Hg1 Pt2 Si4 Zn1 (No. 164); SevenNet-l3i5 (machine-learned potential) (remark: doubtful: the cell and its end members may not have kept one structure); ΔE_mix vs. P-3m1 PtZnSi2 and P-3m1 PtHgSi2 -10.06 meV/atom